Computed values

When one H2O molecule in amorphous Si40O70 (SiOₓ, x = 1.75) is calculated with transition-state theory on r2SCAN on r2SCAN+rVV10 geometries (remark: not checked against measurements; the glass is a bond-switching model; uncertain by an order of magnitude or more; a real film may be far more permeable), the log10 P (P in mol m⁻¹ s⁻¹ Pa⁻¹, dilute gas, 200 °C, median of 5 cells) is -21.4, the log10 P (P in mol m⁻¹ s⁻¹ Pa⁻¹, dilute gas, 400 °C, median of 5 cells) is -19.6 and the log10 P (P in mol m⁻¹ s⁻¹ Pa⁻¹, dilute gas, 900 °C, median of 5 cells) is -17.6. We ran transition-state theory on r2SCAN+rVV10 on one Ne atom in vitreous Si4O5N2 (bottleneck geometry for a single cell: centre to nearest atom of the empty glass 2.17 Å, ring composition 7 Si, 3 N and 4 O, shortest guest–glass separation Ne···O 2.34 Å) (remark: not checked against measurements; a learned potential made the glass; the top is approximate, as no saddle converged; uncertain by an order of magnitude or more; a real film may be far more permeable) and found that its log10 P at 25 °C for that cell (dilute-gas permeability P in mol/(m·s·Pa)) is -26.9, its log10 P at 200 °C for that cell (dilute-gas permeability P in mol/(m·s·Pa)) is -22.1, its log10 P at 400 °C for that cell (dilute-gas permeability P in mol/(m·s·Pa)) is -19.7 and its log10 P at 900 °C for that cell (dilute-gas permeability P in mol/(m·s·Pa)) is -17.2. We ran transition-state theory on rev-vdW-DF2 on r2SCAN+rVV10 geometries on one HF molecule in borophosphosilicate glass with three B and two P to 14 Si (modelled as Si28B6P4O75) (remark: not checked against measurements; the glass is a bond-switching model; may hold only below about 10^1 Pa; for the intact gas, which may also react with the glass; uncertain by an order of magnitude or more; a real film may be far more permeable) and found that its log10 P (P in mol m⁻¹ s⁻¹ Pa⁻¹, dilute gas, 25 °C, median of 5 cells) is -15.4. When one NO molecule in phosphosilicate glass (PSG) with P:Si = 1:8 (Si32P4O74 model) is calculated with transition-state theory on rev-vdW-DF2 on r2SCAN+rVV10 geometries (remark: not checked against measurements; the glass is a bond-switching model; the search can miss sites where the gas takes an electron or reacts; uncertain by an order of magnitude or more; a real film may be far more permeable), the log10 P (P in mol m⁻¹ s⁻¹ Pa⁻¹, dilute gas, 25 °C, median of 5 cells) is -28.7, the log10 P (P in mol m⁻¹ s⁻¹ Pa⁻¹, dilute gas, 200 °C, median of 5 cells) is -23.8, the log10 P (P in mol m⁻¹ s⁻¹ Pa⁻¹, dilute gas, 400 °C, median of 5 cells) is -21.3 and the log10 P (P in mol m⁻¹ s⁻¹ Pa⁻¹, dilute gas, 900 °C, median of 5 cells) is -18.7. When one H2O molecule in vitreous HfSiO4 is calculated with transition-state theory on r2SCAN+rVV10 (remark: not checked against measurements; a learned potential made the glass; may hold only below about 10^-9 Pa; for the intact gas, which may also react with the glass; uncertain by an order of magnitude or more; a real film may be far more permeable; in some cells a lower path may be missing, or the barrier is only a lower bound for its path, or the gas only turns or shifts at the saddle, or one of the path's saddles is unconfirmed, so the barrier may be too low), the log10 P (P in mol m⁻¹ s⁻¹ Pa⁻¹, dilute gas, 25 °C, median of 5 cells) is -22.5. We ran transition-state theory on r2SCAN+rVV10 on one NO molecule in low-k organosilicate glass (SiCOH) with a 1:3 CH3:Si ratio (Si30C10O55H30 supercell) (diffusion bottleneck in a single cell, its center 1.45 Å from the closest atom of the guest-free glass, closest contact d(N–H) = 2.37 Å) (remark: not checked against measurements; the glass is a bond-switching model; the search can miss sites where the gas takes an electron or reacts; uncertain by an order of magnitude or more; a real film may be far more permeable) and found that its log10 P at 25 °C for that cell (dilute-gas permeability P in mol/(m·s·Pa)) is -21.5, its log10 P at 200 °C for that cell (dilute-gas permeability P in mol/(m·s·Pa)) is -19.1 and its log10 P at 400 °C for that cell (dilute-gas permeability P in mol/(m·s·Pa)) is -17.8. We ran transition-state theory on r2SCAN+rVV10 on one NH3 molecule in amorphous hydrogenated silicon carbonitride (a-SiCN:H) containing 39 at.% hydrogen (Si36N22C28H54 model) (bottleneck of one cell, d(center–nearest atom) = 1.84 Å in the unperturbed host, guest–host d_min = 1.97 Å for H···H) (remark: not checked against measurements; the glass is a bond-switching model; uncertain by an order of magnitude or more; a real film may be far more permeable) and found that its log10 P at 200 °C for that cell (dilute-gas permeability P in mol/(m·s·Pa)) is -14.9 and its log10 P at 400 °C for that cell (dilute-gas permeability P in mol/(m·s·Pa)) is -14.6. We ran transition-state theory on r2SCAN+rVV10 on one N2 molecule in vitreous ZrO2 (at one supercell's bottleneck, ringed by 5 Zr and 5 O atoms and centred 1.2 Å from the nearest atom of the empty host, with a closest N–O contact of 2.25 Å) (remark: not checked against measurements; a learned potential made the glass; bonds of the glass change; for the intact gas, which may also react with the glass; a lower path may be missing; uncertain by an order of magnitude or more; a real film may be far more permeable) and found that its log10 P at 25 °C for that cell (dilute-gas permeability P in mol/(m·s·Pa)) is -95.6, its log10 P at 200 °C for that cell (dilute-gas permeability P in mol/(m·s·Pa)) is -66.0 and its log10 P at 400 °C for that cell (dilute-gas permeability P in mol/(m·s·Pa)) is -51.0. When one CO molecule in a-SiO2 with OH:Si = 1:6 (Si36O75H6 cell) (at one supercell's bottleneck, ringed by 6 Si and 6 O atoms and centred 1.93 Å from the nearest atom of the empty host, with a closest C–O contact of 2.47 Å) is calculated with transition-state theory on r2SCAN+rVV10 (remark: not checked against measurements; the glass is a bond-switching model; uncertain by an order of magnitude or more; a real film may be far more permeable), the log10 P at 25 °C for that cell (dilute-gas permeability P in mol/(m·s·Pa)) is -39.2, the log10 P at 200 °C for that cell (dilute-gas permeability P in mol/(m·s·Pa)) is -30.6 and the log10 P at 400 °C for that cell (dilute-gas permeability P in mol/(m·s·Pa)) is -26.2. We ran transition-state theory on r2SCAN+rVV10 on one triplet O2 molecule in H-free amorphous silicon oxycarbide with 9 at.% C (Si42C10O64 model) (at the bottleneck of one simulation cell, in a ring of 7 Si and 7 O, centered 2.36 Å from the nearest atom of the unperturbed glass, shortest O–O contact 2.48 Å) (remark: not checked against measurements; the glass is a bond-switching model; the search can miss sites where the gas takes an electron or reacts; uncertain by an order of magnitude or more; a real film may be far more permeable) and found that its log10 P at 25 °C for that cell (dilute-gas permeability P in mol/(m·s·Pa)) is -24.5, its log10 P at 200 °C for that cell (dilute-gas permeability P in mol/(m·s·Pa)) is -21.1, its log10 P at 400 °C for that cell (dilute-gas permeability P in mol/(m·s·Pa)) is -19.4 and its log10 P at 900 °C for that cell (dilute-gas permeability P in mol/(m·s·Pa)) is -17.4. When one HF molecule in sp²-bonded amorphous BN (at one supercell's bottleneck, ringed by 9 B and 9 N atoms and centred 2.15 Å from the nearest atom of the empty host, with a closest H–N contact of 1.45 Å) is calculated with transition-state theory on r2SCAN+rVV10 (remark: not checked against measurements; the glass is a bond-switching model; may hold only below about 10^2 Pa; for the intact gas, which may also react with the glass; uncertain by an order of magnitude or more; a real film may be far more permeable), the log10 P at 25 °C for that cell (dilute-gas permeability P in mol/(m·s·Pa)) is -16.9. We ran transition-state theory on r2SCAN+rVV10 on one N2 molecule in amorphous HfO2 (at one cell's bottleneck, centred 1.35 Å from the nearest atom of the undisturbed glass, closest contact N to O 2.12 Å) (remark: not checked against measurements; a learned potential made the glass; bonds of the glass change; for the intact gas, which may also react with the glass; the gas reacts beyond the saddle; a lower path may be missing; uncertain by an order of magnitude or more; a real film may be far more permeable) and found that its log10 P at 25 °C for that cell (dilute-gas permeability P in mol/(m·s·Pa)) is -121.8, its log10 P at 200 °C for that cell (dilute-gas permeability P in mol/(m·s·Pa)) is -82.7 and its log10 P at 400 °C for that cell (dilute-gas permeability P in mol/(m·s·Pa)) is -62.9. We ran transition-state theory on r2SCAN+rVV10 on one H2 molecule in vitreous TiO2 (at one supercell's bottleneck, ringed by 5 Ti and 5 O atoms and centred 1.67 Å from the nearest atom of the empty host, with a closest H–O contact of 2.03 Å) (remark: not checked against measurements; a learned potential made the glass; for the intact gas, which may also react with the glass; uncertain by an order of magnitude or more; a real film may be far more permeable) and found that its log10 P at 25 °C for that cell (dilute-gas permeability P in mol/(m·s·Pa)) is -36.3, its log10 P at 200 °C for that cell (dilute-gas permeability P in mol/(m·s·Pa)) is -27.9 and its log10 P at 400 °C for that cell (dilute-gas permeability P in mol/(m·s·Pa)) is -23.6. When one triplet O2 molecule in vitreous Al2SiO5 is calculated with transition-state theory on r2SCAN+rVV10 (remark: not checked against measurements; a learned potential made the glass; the search can miss sites where the gas takes an electron or reacts; uncertain by an order of magnitude or more; a real film may be far more permeable), the log10 P (P in mol m⁻¹ s⁻¹ Pa⁻¹, dilute gas, 25 °C, median of 5 cells) is -56.6, the log10 P (P in mol m⁻¹ s⁻¹ Pa⁻¹, dilute gas, 200 °C, median of 5 cells) is -41.5, the log10 P (P in mol m⁻¹ s⁻¹ Pa⁻¹, dilute gas, 400 °C, median of 5 cells) is -33.7 and the log10 P (P in mol m⁻¹ s⁻¹ Pa⁻¹, dilute gas, 900 °C, median of 5 cells) is -25.8. When one Xe atom in porous OSG (SiCOH) network of composition Si27C18O45H54 with three Si atoms for every two methyl groups (diffusion bottleneck in a single cell, its center 2.39 Å from the closest atom of the guest-free glass, closest contact d(Xe–H) = 3.01 Å) is calculated with transition-state theory on r2SCAN+rVV10 (remark: not checked against measurements; the glass is a bond-switching model; the gas only turns or shifts at the saddle; one of the path's saddles is unconfirmed, so the barrier may be too low; the top is approximate, as no saddle converged; uncertain by an order of magnitude or more; a real film may be far more permeable), the log10 P at 25 °C for that cell (dilute-gas permeability P in mol/(m·s·Pa)) is -13.2, the log10 P at 200 °C for that cell (dilute-gas permeability P in mol/(m·s·Pa)) is -13.4 and the log10 P at 400 °C for that cell (dilute-gas permeability P in mol/(m·s·Pa)) is -13.5. We ran transition-state theory on r2SCAN+rVV10 on one HF molecule in F-doped silicon oxide (SiOF) with 7 at.% F (amorphous Si36F8O68 model) (at one supercell's bottleneck, ringed by 7 Si and 7 O atoms and centred 2.06 Å from the nearest atom of the empty host, with a closest H–O contact of 1.77 Å) (remark: not checked against measurements; the glass is a bond-switching model; may hold only below about 10^4 Pa; uncertain by an order of magnitude or more; a real film may be far more permeable) and found that its log10 P at 25 °C for that cell (dilute-gas permeability P in mol/(m·s·Pa)) is -14.9. When one HF molecule in amorphous hydrogenated silicon carbonitride (a-SiCN:H) containing 21 at.% hydrogen (Si46N32C26H28 model) is calculated with transition-state theory on rev-vdW-DF2 on r2SCAN+rVV10 geometries (remark: not checked against measurements; the glass is a bond-switching model; for the intact gas, which may also react with the glass; may be too low, as a cell with no path isn't counted; uncertain by an order of magnitude or more; a real film may be far more permeable; in some cells the gas reacts beyond the saddle, or one of the path's saddles is unconfirmed, so the barrier may be too low), the log10 P (P in mol m⁻¹ s⁻¹ Pa⁻¹, dilute gas, 200 °C, median of 3 cells) is -20.5 and the log10 P (P in mol m⁻¹ s⁻¹ Pa⁻¹, dilute gas, 400 °C, median of 3 cells) is -18.7. We ran transition-state theory on PBE0-D3(BJ) on r2SCAN+rVV10 geometries on one NH3 molecule in Si40O40N18C10H14 model of amorphous SiOCN with 11 at.% hydrogen (remark: not checked against measurements; the glass is a bond-switching model; uncertain by an order of magnitude or more; a real film may be far more permeable) and found that its log10 P (P in mol m⁻¹ s⁻¹ Pa⁻¹, dilute gas, 200 °C, median of 5 cells) is -20.7 and its log10 P (P in mol m⁻¹ s⁻¹ Pa⁻¹, dilute gas, 400 °C, median of 5 cells) is -19.1. When one Cl2 molecule in vitreous SiO2 is calculated with transition-state theory on r2SCAN+rVV10 (remark: not checked against measurements; a learned potential made the glass; may hold only below about 10^2 Pa; uncertain by an order of magnitude or more; a real film may be far more permeable), the log10 P (P in mol m⁻¹ s⁻¹ Pa⁻¹, dilute gas, 25 °C, median of 5 cells) is -37.6. When one Ne atom in silicon (amorphous, hydrogenated, 10 at.% H, cell formula H12Si108) (in the bottleneck ring (8 Si) of one supercell, centered 2.29 Å from the nearest atom of the undistorted network, nearest contact 2.47 Å (Ne–Si)) is calculated with transition-state theory on r2SCAN+rVV10 (remark: not checked against measurements; a learned potential made the glass; uncertain by an order of magnitude or more; a real film may be far more permeable), the log10 P at 25 °C for that cell (dilute-gas permeability P in mol/(m·s·Pa)) is -49.9, the log10 P at 200 °C for that cell (dilute-gas permeability P in mol/(m·s·Pa)) is -36.7 and the log10 P at 400 °C for that cell (dilute-gas permeability P in mol/(m·s·Pa)) is -30.0. When one N2 molecule in a-SiC:H with 42 at.% H (modeled as Si40C44H60) is calculated with transition-state theory on PBE0-D3(BJ) on r2SCAN+rVV10 geometries (remark: not checked against measurements; the glass is a bond-switching model; uncertain by an order of magnitude or more; a real film may be far more permeable; in some cells the top is approximate, as no saddle converged), the log10 P (P in mol m⁻¹ s⁻¹ Pa⁻¹, dilute gas, 25 °C, median of 5 cells) is -48.2, the log10 P (P in mol m⁻¹ s⁻¹ Pa⁻¹, dilute gas, 200 °C, median of 5 cells) is -36.1 and the log10 P (P in mol m⁻¹ s⁻¹ Pa⁻¹, dilute gas, 400 °C, median of 5 cells) is -29.9. We ran transition-state theory on PBE0-D3(BJ) on r2SCAN+rVV10 geometries on one H2O molecule in organosilicate glass (SiCOH) with one methyl group to each Si (modelled as Si22C22O33H66) (remark: not checked against measurements; the glass is a bond-switching model; uncertain by an order of magnitude or more; a real film may be far more permeable; in some cells a lower path may be missing) and found that its log10 P (P in mol m⁻¹ s⁻¹ Pa⁻¹, dilute gas, 200 °C, median of 5 cells) is -14.5 and its log10 P (P in mol m⁻¹ s⁻¹ Pa⁻¹, dilute gas, 400 °C, median of 5 cells) is -14.5. We ran transition-state theory on r2SCAN+rVV10 on one triplet O2 molecule in amorphous carbon hydrogenated to 36 at.% H (model composition C96H54) (bottleneck of a single cell, C23 ring, center 1.54 Å from nearest unperturbed host atom, min. contact O–H 2.02 Å) (remark: not checked against measurements; the glass is a bond-switching model; the search can miss sites where the gas takes an electron or reacts; may hold only below about 10^5 Pa; the top is approximate, as no saddle converged; uncertain by an order of magnitude or more; a real film may be far more permeable) and found that its log10 P at 25 °C for that cell (dilute-gas permeability P in mol/(m·s·Pa)) is -37.4. When one H2 molecule in vitreous Si3N4 (at one supercell's bottleneck, ringed by 5 Si and 5 N atoms and centred 1.87 Å from the nearest atom of the empty host, with a closest H–N contact of 1.94 Å) is calculated with transition-state theory on r2SCAN+rVV10 (remark: not checked against measurements; a learned potential made the glass; for the intact gas, which may also react with the glass; uncertain by an order of magnitude or more; a real film may be far more permeable), the log10 P at 25 °C for that cell (dilute-gas permeability P in mol/(m·s·Pa)) is -49.2, the log10 P at 200 °C for that cell (dilute-gas permeability P in mol/(m·s·Pa)) is -36.1, the log10 P at 400 °C for that cell (dilute-gas permeability P in mol/(m·s·Pa)) is -29.5 and the log10 P at 900 °C for that cell (dilute-gas permeability P in mol/(m·s·Pa)) is -22.8.